First-principles data

We ran optB88-vdW//rev-vdW-DF2 on splitting of chemisorbed CH3NH into adsorbed CH3N and a hydrogen adatom on Si-terminated C54-type TiSi2(111) (remark: not checked against measurements) and found that its ΔE_rxn (species adsorbed separately) is -0.09 eV.
We ran r2SCAN+rVV10 on Mo(CO)6 adsorbed on a full inhibitor layer of 2,2,6,6-tetramethyl-3,5-heptanedione (enol) (bound by Hthd + OH* → C11H19O2* + H2O; 1.4 per nm²), less one molecule per cell, on amorphous SiO2 with 4.1 OH per nm² (1.45 nm² cell) (remark: one patch of a glass that a learned potential made; the slab has a lower form) and found that its closest approach of the molecule's O to any surface H atom is 1.95 Å, its h(Mo) of the precursor above the uppermost heavy atom of the unperturbed layer is -1.5 Å and its net molecular charge in the adsorbed state (Bader partitioning) is -0.02 e.
When Sb in place of one Si atom 2.5 Å below the Ni/Si-terminated NiSi(111) surface (axes b < a < c) is calculated with RPBE on rescaled rev-vdW-DF2 geometries (remark: the same calculation in rev-vdW-DF2 missed its lab check on pure metals), the formation energy of substitutional Sb at the Si site relative to SbH3(g) − 3/2 H2(g) and Si(s) is 0.35 eV and the E_segr from a like site at 4.9 Å depth to this site (negative if exothermic) is -0.08 eV.
We ran r2SCAN+rVV10 on a 180° ferroelectric domain wall lying in the (21-30) plane of wurtzite MgTe (stepped IDB* (a kink each 2½ cells), propagating through movement of those kinks, under -3% c-plane biaxial strain) (remark: not checked against measurements; small changes of the gap are unreliable) and found that its computed band gap (of a single domain, on the supercell's k-mesh) is 3.09 eV, its computed band gap (with the walls, on the supercell's k-mesh) is 3.13 eV, its valence band maximum referenced to the monodomain VBM is 0.00 eV and its CBM shift with respect to the single domain is 0.04 eV.
We ran r2SCAN on r2SCAN+rVV10 geometries on a C atom (in C6H16NSi; bonded to H, N and 2 C; one of 2 alike) of reacted SiH3(NiPr2) (split into C6H16NSi (on O) and H (on Hf)) on pristine monoclinic HfO2(-111) (θ = 0.76 nm⁻²) (remark: other products may be lower) and found that its Q_Bader of C (ground state) is 0.43 e, its q_Bader(C) with the core hole (hole charge included) is -0.71 e and its gain in QTAIM electron population of the adsorbate due to the core hole (exaggerates the charge transfer) is 0.11.
We ran RPBE//r2SCAN+rVV10 on the reaction AlI3* → Al vacancy + AlI3(g) at a top Al atom (originally bonded to 3 O and 3 F) on fluorinated α-Al2O3(0001), with 15.3 F per nm² (1.37 nm² cell) (remark: not checked against measurements) and found that its desorption energy of the volatile etch product is -0.45 eV.
We ran RPBE-D3//r2SCAN+rVV10 on AlMe2Cl on clean MgO(100) (associative (non-dissociative) adsorption at 0.71 nm⁻²) (remark: not checked against measurements; counts from the monomer, though the vapour can be largely dimers) and found that its adsorption energy E_ads (negative = exothermic) is -2.20 eV.
When the C_N–V_N center in rocksalt TiN (Fm-3m) (lowest-energy state along the hop path) is calculated with DFT (PBEsol) (remark: a rival form or path lies close; not checked against measurements), the lowest principal elastic dipole moment (positive sign: defect expands the lattice) is 1.3 eV, the second-largest principal component of the elastic dipole tensor (positive if the defect expands the lattice) is 1.7 eV and the largest principal value of the elastic dipole tensor (positive for lattice expansion) is 1.7 eV.
When interstitial N at the coincidence interface of Al3Sc(111) with N-terminated TiN(111) (most stable interstitial site, one solute atom per 0.87 nm², matched at 1:4 surface cells, rotated by 0°, TiN strained by -3.4% and -3.4%) is calculated with r2SCAN meta-GGA (remark: not checked against measurements; an idealized interface, with no sites tried inside the TiN), the E_segr vs interstitial solute in bulk Al3Sc (<0 = bound) is -0.22 eV.
We ran r2SCAN+rVV10 on a C atom (bonded to 2 H, O and C; one of 2 alike) of gaseous tetrahydrofuran (THF) (one molecule in free space) and found that its length of the shortest carbon–hydrogen bond is 1.09 Å, its d_max(C–H) is 1.10 Å, its bond distance R(C–O) is 1.43 Å and its interatomic distance between bonded C atoms is 1.52 Å.
We ran DFT (PBEsol) on the Σ19 (532)[-111] symmetric tilt grain boundary in bcc Mo (remark: the same calculation in r2SCAN missed its lab check) and found that its interfacial energy of the grain boundary is 1.744 J m-2.
When the reaction CH3OH* → CH2OH* + H* on N-terminated ε-TaN(10-11) is calculated with optB88-vdW//rev-vdW-DF2 (remark: not checked against measurements), the ΔE_rxn (species adsorbed separately) is -0.61 eV.